Computed values

Formula; Symmetry; Case; Functional; Remark; Result
Ir4CuAuZn6; C2/m; -; hybrid DFT (HSE06); -; "density of states within about 0.4 eV of the Fermi level 0.159 states/eV per atom; shear modulus (Hill average) 82.95 GPa; Young's modulus (Hill average) 216.5 GPa; highest zone-centre vibration of the computed cell 248.4 cm⁻¹; Poisson's ratio (Hill average) 0.305; longitudinal speed of sound in a polycrystal 4.559 km/s"
Mo2AsS2; P2_1/m; (0 1 0)-oriented surface, 9.5 Å film; hybrid DFT (HSE06); -; work function 4.46 eV
ordered Sc3Ga0.25Al0.75; P4/mmm; -; DFT (r2SCAN); -; density of states within about 0.4 eV of the Fermi level 1.294 states/eV per atom
MgCd3Te4; Pm; neutral Mg vacancy, 32-atom cell; r2SCAN+rVV10; -; "computed widest gap near the Fermi level 1.514 eV; computed gap between filled and empty levels 0.000 eV"
Ca2SnTe3; C2/m; Bi dopant on a Sn site, 1 in 5; DFT (LDA); -; "computed widest gap near the Fermi level 0.950 eV; computed gap between filled and empty levels 0.000 eV"
Pb5CdS6; P-3m1; -; PET-MAD-S 1.6 (machine-learned potential); -; bulk modulus 59 GPa
RuIr2Si2; P-3m1; (10-11)-oriented surface, 11.4 Å film; DFT (r2SCAN); -; work function 4.88 eV
ordered Cd0.2Hg0.8Se0.2S0.2Te0.6; Pm; -; DFT (r2SCAN); -; "mean distance from Se to its 4 nearest neighbours 2.728 Å; mean distance from S to its 4 nearest neighbours 2.635 Å"
perovskite SrHfS3; Pnma; (100) surface, 3.5 Å film; DFT (r2SCAN); -; computed band gap 0.89 eV
BaSrPd2Ga2; P-3m1; -; DFT (r2SCAN); -; "lattice constant a 4.383 Å; lattice constant c 9.324 Å"
LaScCo2GeSi; Imm2; -; MACE-MPA-0 (machine-learned potential); doubtful: it relaxed to a cell whose proportions differ from the given one's by over 8%; "transverse speed of sound in a polycrystal 2.530 km/s; elastic Debye temperature 318.2 K"
InAl5As6; C2; neutral As antisite on the In site, 48-atom cell; hybrid DFT (HSE06); -; "computed widest gap near the Fermi level 0.974 eV; computed gap between filled and empty levels 0.974 eV"
MgLaPd2; R-3m; (11-20) surface, 9.0 Å film; DFT (r2SCAN); -; surface energy 1.13 J/m2
HfCrAs; P-62m; -; HSE03; -; computed band gap 0.00 eV
ZnCd5SnO8; Immm; -; DFT (PBEsol); -; energy of formation -1.24 eV/atom
HfNb6Mo2; -; (001) film, about 9 Å thick (on the ordered crystal's own axes), with V for the outermost Nb; DFT (PBEsol); -; work function 3.82 eV
thortveitite (Sc2Si2O7); C2/m; Na substituting for Sc, 1 in 6; DFT (PBEsol); doubtful: the cell isn't fully relaxed; substitution energy 8.96 eV
Rb2TiCl4Br2; I4/mmm; (1 0 0)-oriented surface, 14.3 Å film; DFT (LDA); -; electron affinity 4.95 eV
TaW4Mo4; I4/mmm; (100) surface, 18.9 Å film; HSE12s; doubtful: it includes the strain energy of another functional's geometry; surface energy 4.18 J/m2
Ir3Sn4; R-3m; (10-11) surface, 3.6 Å film; hybrid DFT (HSE06); doubtful: it includes the strain energy of another functional's geometry; surface energy 1.12 J/m2
CsRbHOCl; Cm; neutral O self-interstitial, 30-atom cell, from the pure elements; N12; doubtful: it includes the strain energy of another functional's geometry; defect formation energy 0.54 eV
ZrNbMn4; F-43m; neutral Nb antisite on the Mn site, 24-atom cell, from the pure elements; DFT (PBEsol); -; defect formation energy 0.86 eV
Ca2Pt4GaSn3; P-4m2; neutral Ca monovacancy, 30-atom cell, from the pure elements; r2SCAN+SOC; doubtful: it includes the strain energy of another functional's geometry; defect formation energy 3.37 eV
Ni6Zn2N; -; (111) film, about 12 Å thick (on the ordered crystal's own axes), with Co for the outermost Ni; DFT (PBEsol); -; "mean distance to the nearest neighbour 1.998 Å; height between the outermost atoms 10.80 Å; distance from a replaced site to the nearest atom of the rest of the film 1.813 Å"
Ir8SeO15; R3; -; WC; -; density of states within about 0.4 eV of the Fermi level 0.570 states/eV per atom
TiTe4; P4/mcc; -; OFR2; -; energy of formation -0.46 eV/atom
Nb2CN; P6_3/mmc; (11-20)-oriented surface, 7.8 Å film; DFT (r2SCAN); -; "mean distance to the nearest neighbour 2.129 Å; distance between the film's outermost nuclei 6.274 Å; shortest distance between two atoms 2.077 Å"
Ba3Ge4; Immm; (010) surface, 12.4 Å film; r2SCAN+SOC; -; work function 3.29 eV
Ba6Mg2In; Fmmm; (0 0 1)-oriented surface, 9.1 Å film; DFT (PBEsol); doubtful; density of states within about 0.2 eV of the Fermi level 1.213 states/eV per atom
MnPd3Ga2; P4/mmm; (1 1 0)-oriented surface, 4.4 Å film; hybrid DFT (HSE06); doubtful: it includes the strain energy of another functional's geometry; surface energy 1.02 J/m2
NbRu2RhAl2; P4mm; Ni dopant on a Ru site (8-fold site), 1 in 8; PET-OMat-S (machine-learned potential); -; substitution energy 0.18 eV
HfPt3Se6Te2; P3m1; P dopant on a Se site (site 2 of 6), 1 in 18; rev-vdW-DF2; -; density of states within about 0.4 eV of the Fermi level 0.304 states/eV per atom